| Compound | Symmetry | System | Method | Result |
|---|---|---|---|---|
| wurtzite aluminum nitride | P6_3mc, hexagonal | Ca_Al-v_N complex, charge +1, spin 1/2, about Cs symmetry, nucleus: Ca with 4 N at 2.19 to 2.87 Å, part of the defect, 3.11 Å from the atom with the most spin | DD-PBE0 on HSE06 geometries | CQ(⁴³Ca) -2.68 MHz; net unpaired spin inside the atomic Voronoi polyhedron 0.163 electrons |
| wurtzite gallium(III) nitride | P6_3mc, hexagonal | Ca_Ga-S_N complex, charge +1, spin 1/2, about Cs symmetry, nucleus: Ca with 4 N at 2.18 to 2.53 Å and 1 S at 2.53 Å, part of the defect, 2.22 Å from the atom with the most spin | hybrid DFT (HSE06) | CQ(⁴³Ca) 3.64 MHz; ηQ 0.16; net unpaired spin inside the atomic Voronoi polyhedron 0.040 electrons; s-projected spin magnetization within the atom's PAW sphere 0.003 electrons; atomic p spin population ρp (PAW sphere) 0.013 electrons; d-projected spin magnetization within the atom's PAW sphere 0.025 electrons |